Computed values

1. the gas-phase ligand exchange Sc(Me-amd)Cp2 + AlCl3 → Sc(Me-amd)CpCl + AlCpCl2, Me-amd: N,N'-dimethylacetamidinate: ωB97X-D3(BJ) length of the new scandium–chlorine bond in the first reaction product 2.34 angstrom, Mayer's bond order for the new scandium-chlorine bond in the first-listed product 0.99, Hirshfeld stockholder charge on the first product's scandium atom 0.47 e, length of the newly formed Al–C bond in the second product 2.19 angstrom, Mayer's bond order for the new aluminum-carbon bond in the second-listed product 2.18, Hirshfeld partial charge q(Al) in the second product 0.46 e
2. amorphous In-Ga-Zn-O (In:Ga:Zn = 1:1:2), O atom (bonded to 2 In, 1 Ga and 1 Zn; 3.19 Å from the defect) at an O vacancy (charge 0; the missing O was bonded to 1 In and 2 Zn; nearest metals Zn at 1.6 Å, Zn at 1.6 Å, In at 2.1 Å, Zn at 2.8 Å and In at 3.0 Å): r2SCAN (remark: not checked against measurements; a learned potential made the glass; with the core hole its sign may differ) O 1s BE shift (initial state only) vs. mean O BE of the defect-free film 0.00 eV, O 1s BE shift (initial state only, same atom, defective minus pristine) 0.02 eV
3. V2N (space group No. 162), Sn diffusing by the vacancy mechanism, occupying the V lattice site, associated with a missing V atom: RPBE on r²SCAN geometries (remark: not checked against measurements; the host rearranges differently round the pair and the lone vacancy) impurity–vacancy binding energy (positive if attractive) 1.35 eV
4. adsorbed SiH4 on Mo(321) with preadsorbed Cl at 7.2 atoms/nm², 1.11 nm² surface supercell: rev-vdW-DF2 (remark: an adsorbed state may be short-lived; it may split as it lands) smallest bond length between Si of the adsorbate and Mo of the surface 2.58 angstrom, smallest bond length between H of the adsorbate and Mo of the surface 1.84 angstrom, length of the longest Si-H bond within the adsorbed species 1.73 angstrom
5. NH3-promoted Si–N hydrolysis of the silicon nitride model cluster Si(NH2)F2-NHSiH3 in water, plus 3 explicit H2O, etchant conc. 1 M, proceeding associatively: PBE0-D3(BJ)/SMD//B3LYP-D4 (remark: this method missed its lab check; ωB97M-V's Si-N barriers are far below those from measured etch rates) ΔG‡ at 25 °C (maximum rise in G from the reactants or any prior minimum) 45.5 kJ mol⁻¹, decadic logarithm of the Eyring–Polanyi rate per bond in s⁻¹ at 25 °C with etchant at 1 mol dm⁻³ 4.8
6. amorphous In-Ga-Zn-O (In:Ga:Zn = 5:1:6), O atom (bonded to 2 In and 1 Ga; 3.17 Å from the defect) at interstitial H (charge -1; as H on metal; nearest metals Zn at 1.6 Å, Zn at 1.7 Å, In at 3.1 Å, In at 3.4 Å and Zn at 3.4 Å): r2SCAN (remark: not checked against measurements; a learned potential made the glass; usually not the lowest form at this charge; includes a lasting rearrangement of the glass; without the cell's charged background, about 0.2 eV higher per unit of positive charge; with the core hole its sign may differ) O 1s BE shift (initial state only) vs. mean O BE of the defect-free film 0.01 eV, O 1s BE shift (initial state only, same atom, defective minus pristine) -0.06 eV
7. amorphous In2O3 (a-In2O3), In atom (bonded to 5 O; 2.83 Å from the defect) at interstitial H (charge +1; as a hydroxyl; nearest metals In at 2.4 Å, In at 2.7 Å, In at 2.7 Å, In at 2.8 Å and In at 2.8 Å): r2SCAN (remark: such values missed their lab check, which had only other elements; a learned potential made the glass) quadrupole coupling constant C_Q of ¹¹⁵In 160 MHz, EFG tensor asymmetry 0.49
8. reaction RhCp(CO)2* → Rh(CO)2* + (Cp)* on Rh(211) precovered with 7.9 O per nm², 1.78 nm² surface supercell: r²SCAN+rVV10//rev-vdW-DF2 (remark: the same calculation in rev-vdW-DF2 missed its lab check on clean surfaces' barriers; the layer rearranges into a higher form than its reference, and a lower one may exist; the slab's lower magnetic state isn't used) transition-state energy relative to the gas-phase reactant -2.17 eV
9. one oxygen atom introduced into the amorphous Ni50Zr50 structure, no ZPVE, mean of per-cell values: r2SCAN (remark: not checked against measurements; a site's energy may be too low, if the glass itself settled; a most stable site has a host atom moved to another place, and a lower one may have been missed; for H in metallic glasses such barriers are mostly above the measured ones; a learned potential made the glass) activation energy for diffusion 1.76 eV
10. gas-phase dissociation Fe(CO)4(PMe3) → Fe(CO)4 + PMe3: r²SCAN-D4//ωB97X-D3(BJ) (remark: not checked against measurements; the double hybrid and the other functionals disagree; a ground state's spin is unsure) BDE at 0 K 2.36 eV
11. bare Pt(111), surface Pt atom (bonded to 9 Pt, and to O of the adsorbate; 0.1 Å above the adsorbate-free surface's top heavy atom; one of 3 alike) beside the adsorbed product of the step OH* → O* + H* (earlier: OH is adsorbed alone), coverage 0.94 per nm²: r²SCAN ΔSCF on r²SCAN+rVV10 geometries (remark: the program warned about the relaxation's electronic state; the product may have lower forms) Pt 4f7/2 binding energy (referenced to the Fermi level, calibrated to one measured line) 71.26 eV, ΔEB(Pt 4f7/2) relative to the substrate line 0.20 eV, initial-state contribution to the Pt 4f7/2 core-level shift relative to the substrate peak 0.06 eV, final-state term of ΔEB(Pt 4f7/2) relative to the substrate peak 0.14 eV
12. clausthalite (PbSe), Pt-on-Pb substitution (Pt_Pb): r²SCAN+rVV10 with HSE06 band edges (remark: a lower state may be missing; this method missed its lab check on levels) ZPL energy for electron capture by the +2 charge state 0.47 eV, relaxation energy E_rel (electron capture, initial charge +2) 0.27 eV, mean energy of the phonons coupled to electron capture by a center of charge +2 10 meV, Huang–Rhys factor S (lower bound, electron capture, q = +2) 26.8, classical ΔEb for nonradiative electron capture at charge +2 0.04 eV